Simulation summary

| Formula | Functional | Remark | Result |
|---|---|---|---|
| amorphous SiCN (atomic ratio Si:C:N = 32:53:15, ρ = 2.921 g/cm³) | r2SCAN+rVV10 | a learned potential made the glass | modulus of elasticity 320 GPa; average CN 3.62; avg. bond length 1.746 Å; energy of formation ΔEf 0.0655 eV per atom; pressure -0.62 GPa |
| amorphous Ge11Se89 | r2SCAN with HSE06's shift | a learned potential made the glass | n (λ = 1550 nm) 2.549 |